Calculated properties

LaF3(0001) surface, ligand transfer F* + SiCl(CH3)3 → Cl* + SiF(CH3)3, which hands Cl to a top La atom (originally bonded to 9 F), in-plane supercell area: 1.33 nm2 by r2SCAN+rVV10 → Cl-La distance at the transition state (a bond that the reaction forms) 2.89 Å, Si-F distance at the transition state (a bond that the reaction forms) 1.90 Å, Si-Cl distance at the transition state (a bond that the reaction breaks) 2.38 Å, F-La distance at the transition state (a bond that the reaction breaks) 2.63 Å, lower bound on the transition state's imaginary frequency 90 cm-1
low-density amorphous InGaZnO4 (4.75 g/cm³), O atom (bonded to 1 In, 1 Ga and 1 Zn; 3.31 Å from the defect) at an O vacancy holding one H (charge +1; as H on metal; the missing O was bonded to 2 In and 1 Ga; nearest metals Ga at 1.9 Å, In at 2.4 Å, In at 2.9 Å, Zn at 3.3 Å and Zn at 4.0 Å) by LAK on r2SCAN geometries (remark: such values missed their lab check; a learned potential made the glass) → quadrupole coupling C_Q of ¹⁷O 5.26 MHz
an N dangling bond (backed by two Si) near the interface of Si3N4 on the polar faces of Al0.25Ga0.75N, 1.8 Å into the amorphous Si3N4 from interface 2, the N face, (000-1), of Al0.25Ga0.75N against Si3N4, total charge 0, reaction: among the atoms of N• + H2, a step that breaks N-H and N-H and forms N-Si, N-H and Si-H by RPBE + transition-state theory with a kT/h prefactor (remark: one path at one site in one model; a more direct path may be much lower; not checked against measurements) → log10 of the zero-point-corrected forward rate per second (at 125 °C) -9.8, log10 of the zero-point-corrected forward rate per second (at 400 °C) -0.3
NiAl [Pm-3m], under a constant hydrostatic pressure of 8 GPa, in tension along [100], other stresses relaxed, stress and strain counted from the hydrostatic state by r2SCAN → transverse strain (along [010], at 30% tensile strain) -9.8 %, transverse strain (along [010], at 32.5% tensile strain) -10.2 %, transverse strain (along [010], at 35% tensile strain) -10.5 %, transverse strain (along [010], at 37.5% tensile strain) -10.7 %
amorphous oxide with a metal composition of In:Ga:Zn = 2:1:2, Ga atom (bonded to 4 O; 3.93 Å from the defect) at an O vacancy holding one H (charge -1; as H on metal; the missing O was bonded to 2 In and 2 Zn; nearest metals Zn at 2.0 Å, In at 2.1 Å, In at 2.3 Å, Zn at 2.4 Å and Ga at 2.7 Å) by HSE06 on r2SCAN geometries (remark: such values missed their lab check; a learned potential made the glass; it may ionize in a larger cell; metals trap two of the electrons, and in HSE06 such forms are almost never as stable as charge +1; the sign means little, as η is near 1) → quadrupole coupling C_Q of ⁷¹Ga 9.8 MHz
gaseous AsH2Br, name: bromoarsine by ωB97M-V//ωB97X-D3(BJ) → vertical ionization energy 9.94 eV
Ge(100)-(2×1), with one Cl on each dimer atom, etch step (*Ge)2(*GeCl)GeCl + HF(g) → (*Ge)2(*GeCl)GeF + HCl(g) (HF replacing Cl), 1.28 nm² cell by rev-vdW-DF2//r2SCAN+rVV10 (remark: r2SCAN+rVV10 missed its lab check on barriers) → activation barrier (from the adsorbed state) 0.92 eV, transition-state energy (relative to the separated reactants) 0.65 eV, reverse barrier (from the adsorbed products) 0.43 eV, overall barrier (largest rise from any state to a later one, desorption included) 0.92 eV
gas-phase reaction Al(CH2CHCH2)I2 → AlI + CH2CHCH2I by optB88-vdW//PBE0-D3(BJ) (remark: the same calculation in ωB97M-V missed its lab check on main-group barriers; the saddle lies below the separated products; a bond opens before this saddle, over an unknown barrier) → activation enthalpy at 298 K (one step) 192.5 kJ/mol
gaseous GaClBr, name: bromochlorogallium by ωB97M-V//ωB97X-D3(BJ) → Ga 4s share of the extra electron's orbital in the relaxed anion 39 %, Br 4p share of the extra electron's orbital in the relaxed anion 28 %, Cl 3p share of the extra electron's orbital in the relaxed anion 17 %, Ga 4p share of the extra electron's orbital in the relaxed anion 13 %, root-mean-square radius of the extra electron's orbital in the relaxed anion 2.2 Å
dissociative attachment process e + SiFClBr2 → F + SiClBr2⁻ in the gas phase by ωB97M-V//ωB97X-D3(BJ) (remark: not checked against measurements) → thermochemical threshold energy at 0 K 3.34 eV
α-quartz silicon dioxide, F_O–Zr_Si center, charge state +1 by r2SCAN → Bader charge of O (one atom 3.8 Å from the defect's centre) -1.62 e, Bader charge of O (one atom 3.9 Å from the defect's centre) -1.61 e, Bader charge of O (mean over 2 atoms 4.2 Å from the defect's centre) -1.62 e, Bader charge of Si (one atom 4.5 Å from the defect's centre) 3.22 e, Bader charge of Si (one atom 4.6 Å from the defect's centre) 3.22 e, Bader charge of Si (one atom 4.7 Å from the defect's centre) 3.23 e
H-passivated In0.5Ga0.5P(001) with a 2×2 reconstruction, reaction InCH3(g) + H* → InH(CH3)* (insertion in a surface bond) at a surface P atom, 1 H atom per dimer, A_cell = 1.28 nm² by transition-state theory on ωB97M-V//r2SCAN+rVV10 (remark: not checked against measurements; one random arrangement of the alloy) → log10 of the rate of crossing the barrier in s⁻¹ (from the gas at 1 Torr, per free site, 400 °C) -0.7, log10 of the rate of crossing the barrier in s⁻¹ (from the gas at 1 Torr, per free site, 550 °C) -0.1, log10 of the rate of crossing the barrier in s⁻¹ (from the gas at 1 Torr, per free site, 700 °C) 0.3, log10 of the rate constant of crossing the barrier in s⁻¹ (from the adsorbed state, 400 °C) 4.7, log10 of the rate constant of crossing the barrier in s⁻¹ (from the adsorbed state, 550 °C) 6.1, log10 of the rate constant of crossing the barrier in s⁻¹ (from the adsorbed state, 700 °C) 7.1
beta-gallia [C2/m], As_Ga, octahedral Ga position, charge q = 0, defect density 1e20 cm⁻³ by PBEsol (partly with r2SCAN force constants) + T-matrix and Boltzmann transport (remark: the same calculation in r2SCAN missed its lab check; the longest shear waves are probably too slow) → mean phonon-defect scattering rate from the mass change alone (1 THz) 0.00052 ns⁻¹
first intermediate in the aqueous cleavage of the Sn-O bond of Sn(CH3)(OH)2-OSn(OH)2CH3 (a cluster model of a tin-oxo resist) by H3PO4, 3 further explicit waters, etchant at 1 mol/L, a path on which the metal first binds the new group; at this point: with the bond whole and a new group other than water on the metal by B3LYP-D4/C-PCM → Sn-O distance (bond to the leaving group) 2.004 Å
Zr(NMe2)4 adsorbed on hydroxylated anatase TiO2(001), with 4.7 terminal OH per nm², adsorbed as the whole molecule, 0.78 per square nanometre by r2SCAN+rVV10 (remark: the real surface's reconstruction is left out; at best metastable, as a reacted form is lower in r2SCAN+rVV10) → net Bader charge on the adsorbate 0.32 e, vacuum level shift on adsorption -1.21 eV
pristine Mo(110), Cl atom (bonded to 3 Mo of the surface; one of 2 alike) of the adsorbed product of the step MoCl4* → MoCl3* + Cl* (earlier: MoCl5 dissociates at its bond to Cl), surface coverage 0.89 nm⁻² by RPBE ΔSCF on r2SCAN+rVV10 geometries (remark: not checked against measurements; the product may have lower forms) → core-level Cl 2p3/2 binding-energy shift (relative to Cl bonded to H in gaseous HCl, after adding the adsorbate-free surface's work function) -3.62 eV
gas-phase ion-pair dissociation e⁻ + CaI2 → CaI⁺ + I⁻ + e⁻ by PBE0-D3(BJ)//ωB97X-D3(BJ) (remark: not checked against measurements) → thermochemical threshold energy at 0 K 6.65 eV
single nickel adatom on Ni(111) under a 1.5% biaxial compressive strain by r2SCAN+rVV10 (remark: this method missed its lab check on metal adatoms) → adsorption energy from the free atom (negative if bound) -3.593 eV
polar orthorhombic (Pca21) Hf0.5Zr0.5O2 with Ge on 18.8% of the cation sites, cell relaxed to zero stress, single Hf13Zr13Ge6O64 SQS, lowest-energy polarization inversion path found with no imposed uniformity, 32 f.u. by PBEsol (remark: not checked against measurements; the polar phase is strongly distorted) → switching barrier 105.4 meV per formula unit
isolated neutral Cl–Rh diatomic system, lowest potential curve found, separated-atom asymptote set to zero by scalar-relativistic Hartree-Fock (remark: not checked against measurements) → interaction energy (2 Å apart) -1.162 eV
substitutional nitrogen impurity (N_O) in an amorphous oxide of Ga and Zn in the atomic ratio 1:2, where the host O had one 1.92 Å bond to Ga and three bonds to Zn of 1.96, 1.99 and 2.09 Å by HSE06 (relaxed in HSE06) (remark: a learned potential made the glass; not checked against measurements, and a related check on crystals missed; one site in one model) → transition level below conduction band (+1/0) 1.24 eV, transition level below conduction band (0/-1) 1.58 eV, transition level above valence band (+1/-1) 1.18 eV, transition level above valence band (+1/0) 1.35 eV, transition level above valence band (0/-1) 1.01 eV
dissociative ionization of gas-phase CH2ClCH2Cl by electron impact to give CH2ClCHCl⁺ + H + 2e⁻, parent molecule: 1,2-dichloroethane by PBE0-D3(BJ)//ωB97X-D3(BJ) → thermochemical threshold energy at 0 K 12.11 eV
wurtzite AlN alloyed with Mg and Ti at 25% and 25% of the cation sites, respectively, relaxed lattice parameters and positions (zero stress), one Al24Mg12Ti12N48 SQS, no configurational averaging by r2SCAN (remark: the same calculation in r2SCAN+rVV10 missed its lab check) → optical permittivity perpendicular to c 5.22, optical permittivity along c 5.51
amorphous Si3N4 with 4.3 NH2 and 4.3 NH per nm², reaction N-H* + Ru(acac)3 → N-Ru(acac)2* + Hacac (Ru(acac)3 = tris(acetylacetonato)ruthenium), 2.33 nm² cell by HSE06-D3(BJ)//r2SCAN+rVV10 (remark: not checked against measurements; its edge-sharing tetrahedra may be unusually reactive; one patch of a glass that a learned potential made; the slab has a lower form) → reaction energy (from the separated reactants to the adsorbed products) -0.14 eV, reaction energy (from the separated reactants to the separated products) 0.57 eV, reaction energy (from the separated reactants to the separated products, with the surface annealed) -0.25 eV, desorption energy of the gaseous product 0.71 eV